Computed values

Q: What does HSE06 give for B on Si's site next to Ti on Hf's site in HfSiO4 (space group I41/amd) (charge 0, spin 1/2, about Cs symmetry, nucleus: Ti with 8 O at 1.98 to 2.28 Å, part of the defect, 2.03 Å from the atom with the most spin) (remark: transition-metal guests' couplings missed their lab check; a lower, rearranged state exists; the orbital term is left out, and may be large)?
A: The dipolar hyperfine constant T for ⁴⁷Ti (A∥ = a_iso + 2T) is 0.21 MHz.